{"compound": "MoO₂Br₂ adsorbed on Mo(321) already carrying 5.4 Si adatoms per square nanometre", "system": "1.11 nm² cell", "method": "optB88-vdW//rev-vdW-DF2", "remark": "the same calculation in rev-vdW-DF2 missed its lab check on clean surfaces; it may split as it lands", "binding energy to the surface (negative if bound) [eV]": -4.03}
{"compound": "Ge(111), with one H on each top Ge atom", "system": "etch step (*Ge)3Ge(CH3) + H2O(g) → (*Ge)2Ge(CH3)(OH) + *GeH (H2O breaking the Ge-Ge back bond), 1.25 nm² cell", "method": "transition-state theory on rev-vdW-DF2//r2SCAN+rVV10", "remark": "r2SCAN+rVV10 missed its lab check on barriers", "log10 of the forward rate per vacant site (s⁻¹) from the gas at a reactant partial pressure of 1 Torr and 25 °C": -29.9, "log10 of the forward rate per vacant site (s⁻¹) from the gas at a reactant partial pressure of 1 Torr and 250 °C": -16.4, "log10 of the forward rate per vacant site (s⁻¹) from the gas at a reactant partial pressure of 1 Torr and 600 °C": -9.0, "log10 k (k in s⁻¹, reaction from the adsorbed state, 25 °C)": -24.0}
{"compound": "Si(OH)₃-SiH₂OH + CH3CO3H reaction (aqueous Si-Si oxidation, cluster model of Si)", "system": "3 further explicit waters, etchant at 1 mol/L, multistep oxidation", "method": "r2SCAN-D4/SMD//B3LYP-D4", "remark": "this method missed its lab check; the change with temperature is unreliable; a lower path may exist", "log10 of the per-bond transition state theory rate in s⁻¹ at 80 °C in 1 M etchant": 1.0}
{"compound": "Ti at the Σ3 (112)[1-10] symmetric tilt grain boundary in bcc W", "system": "substituting on the most compressed W site, one solute atom per 0.74 nm²", "method": "DFT (r2SCAN)", "remark": "this method missed its lab check", "energy change on moving the solute from a substitutional site in bulk W to the segregation site [eV]": 0.19}
{"compound": "GaAs (F-43m) with Sb on 6.25% of the As sites (1.4×10²¹ cm⁻³)", "system": "periodic array of neutral dopants, at the undoped r2SCAN lattice, no spin-orbit coupling", "method": "LAK on r2SCAN geometries", "remark": "not checked against measurements", "doping-induced valence band edge shift (aligned at the host cores) [eV]": 0.089, "valence-band-edge spectral weight after doping [%]": 96, "antimony character of the valence band edge [%]": 11, "doping-induced conduction band edge shift (aligned at the host cores) [eV]": 0.073, "remaining spectral weight at the bottom of the conduction band [%]": 91, "Sb contribution to the conduction band minimum [%]": 1.6}
{"compound": "niobium trialuminide (NbAl₃)", "space_group": "I4/mmm, No. 139", "system": "Au_Nb defect, rich limits set by the pure elements or spontaneous vacancies, ignoring other compounds", "method": "RPBE on r2SCAN geometries", "remark": "not checked against measurements", "solution energy of Au under Nb-rich conditions, relative to bulk Au [eV]": 1.83, "solution energy of Au under Al-rich conditions, relative to bulk Au [eV]": 0.15}
{"compound": "adsorbate-free Ni(111)", "system": "etch step ClF3(g) → Cl (on 3 Ni) + 3 F (each on 3 Ni) (ClF3 breaking its Cl-F bond), 0.83 nm² cell", "method": "r2SCAN+rVV10", "remark": "not checked against measurements; no saddle was found", "transition-state energy relative to the initial state of the path [eV]": 0.00}
{"compound": "(10-10) facet of LaCl₃", "system": "ligand transfer Cl* + Hhfac → hfac* + HCl, which hands hfac to a top La atom (originally bonded to 8 Cl), 1.96 nm² cell", "method": "RPBE//r2SCAN+rVV10", "remark": "not checked against measurements", "reactant adsorption energy before reaction (negative means binding) [eV]": 0.26, "net reaction energy including product desorption, relative to the separated reactants [eV]": 0.35, "reaction energy from the separated reactants to the adsorbed products, before desorption [eV]": 0.42, "energy change on desorption of the gaseous product [eV]": -0.07}
{"compound": "reaction Ti(N(CH3)2)4* → Ti(CH3NCH2)(N(CH3)2)3* + H* on Si-terminated C54-TiSi2(111) precovered with 13.2 H per nm²", "system": "1.82 nm² cell", "method": "harmonic transition-state theory on RPBE//rev-vdW-DF2", "remark": "the surface itself rearranges; the layer rearranges into a lower form than its reference; the layer has a lower arrangement that the search missed; counts from the reactant's rearranged layer; the search may have missed a lower arrangement of the layer; may include a further rebuilding of the surface; may be too fast, as any rise to the separated fragments isn't counted; the reactant is unbound in this method, so this means little", "log10(kf/s⁻¹) at 200 °C": -12.2, "log10(kf/s⁻¹) at 300 °C": -8.3, "log10(kf/s⁻¹) at 400 °C": -5.6}
{"compound": "organosilicate glass (SiCOH) with 25% of its bridges as Si-CH₂-Si (Si₃₂C₁₆O₄₈H₃₂ model)", "system": "reaction Si-O + CH3OH → Si-OCH3 + H-O of one molecule with one Si-O bond, at one 1.63 Å bond picked for a low transition state, with the attacked Si bonded to 4 O, and the leaving O to 2 Si at an angle of 134° to the bond", "method": "rev-vdW-DF2 on r2SCAN+rVV10 geometries", "remark": "the same calculation in r2SCAN+rVV10 missed its lab check on reaction energies; the glass is a bond-switching model", "reaction energy relative to the gas-phase molecule and the pristine glass (negative = exothermic) [eV]": -0.13}
{"compound": "InGaZnO4", "space_group": "P2/m", "system": "Al on Ga's site next to a vacancy of Zn, with its cations ordered, net spin 1 μB at charge +1 and 0 μB at charge 0", "method": "DD-r2SCAN", "remark": "one charge is never the lowest (negative U); such barriers missed their lab check, and real ones can be far lower", "classical electron-capture energy barrier from the crossing of the configuration-coordinate curves, initial charge +1 [eV]": 0.05, "Marcus-theory energy barrier to electron capture, initial charge +1 [eV]": 0.07, "Marcus barrier for hole capture in charge state 0 [eV]": 0.02}
{"compound": "vanadium monocarbide (VC)", "space_group": "Fm-3m, No. 225", "system": "one O atom captured by the V monovacancy, O next to 5 V, host C displaced off the lattice sites, including the vacancy's formation, O taken from H2O with release of H2, removed V referred to the pure element", "method": "r2SCAN+rVV10 on rescaled r2SCAN geometries", "remark": "not checked against measurements; run without spin, though r2SCAN would give the crystal moments", "solution energy E_sol excluding zero-point energy [eV]": 3.56, "solution energy E_sol with r²SCAN ZPE [eV]": 3.33}
{"compound": "gaseous Rh(Me-amd)(CO)2", "system": "10 Pa in 100 Pa of N2, Me-amd: N,N'-dimethylacetamidinate", "method": "unimolecular rate theory on ωB97M(2)//PBE0-D3(BJ)", "remark": "the same calculation in ωB97M-V missed its lab check on main-group rates", "log10 of an upper bound on the summed rates of all one-step unimolecular decomposition channels in s⁻¹ at 300 °C": -1.8, "log10 of an upper bound on the summed rates of all one-step unimolecular decomposition channels in s⁻¹ at 400 °C": 1.2}
{"compound": "*CH₃CH₂I → *CH₃CHI + *H on CH₂CHCHCH₂*-precovered Ru(0001), 2.0 CH₂CHCHCH₂* nm⁻²", "system": "1.02 nm² cell", "method": "r2SCAN+rVV10//rev-vdW-DF2", "remark": "the same calculation in rev-vdW-DF2 missed its lab check on clean surfaces' barriers; any barrier to entering the layer is left out; only an estimate, as no saddle converged; further bonds break past the saddle; the top lies below the separated reactants or products", "ETS − E(gas-phase reactant) [eV]": -0.79}
{"compound": "otherwise clean Si(001)-(2×1) surface whose top layer is Ge", "system": "reaction AsH* → As* + H* (decomposition of an adsorbed fragment; the group's H moves to a surface Ge atom that is bonded to its site) bridging neighbouring atoms of two dimers in one row (Ge and Ge), 2.36 nm² cell", "method": "r2SCAN+rVV10", "remark": "this method missed its lab check on barriers", "activation energy [eV]": 0.95, "ΔE‡_rev [eV]": 0.68}
{"compound": "Sc_Cu in Cu(110) (site depth 1.2 Å)", "method": "rev-vdW-DF2", "remark": "this method missed its lab check on pure metals", "Sc-for-Cu substitution energy vs. solid scandium and copper [eV]": -0.50, "energy change on moving the impurity to this site from an equivalent site 3.7 Å below the surface [eV]": -0.31}